DFT results

At the r²SCAN+rVV10 level, the (121) surface of AuCd8In15Ge8As32 in I-4 shows a surface energy per unit area of 0.76 J m-2. At the r²SCAN+U level, monoclinic ZnCo7B16O32 in C2 shows a modulus of rigidity of 99 GPa and a Young's modulus of elasticity of 254 GPa. At the r2SCAN level, the (0001) surface of trigonal Y3Zr2N4 (yttrium zirconium nitride) in P-3m1 shows a work function Φ of 4.06 eV. At the r²SCANh level, a neutral vacancy on the Se sublattice (VSe) in rhombohedral TlBiSe2 (thallium bismuth selenide) in R-3m shows a change in total cell magnetization due to one vacancy of 0.00 μB. At the r2SCAN level, hexagonal Hf2TaAlC2 (hafnium tantalum aluminum carbide) in P6_3/mmc shows a formation energy of -0.81 eV/atom. At the r2SCAN level, cubic Ca3Ni6Ge2 (calcium nickel germanide) in Im-3m (remark: the magnetic order is undecided) shows a site magnetic moment (max.) of 0.03 μB, a magnetic polarization J of 0.03 T and an unsigned degree of spin polarisation at E_F of 4 %. At the RPBE level, the (130) surface of orthorhombic Nb3CP in Cmcm shows an O adsorption energy (RPBE) of -1.623 eV. At the r²SCAN+rVV10 level, rhombohedral ZnGa4As4S in R3m shows a modulus of rigidity of 45 GPa and a Young's modulus of elasticity of 113 GPa.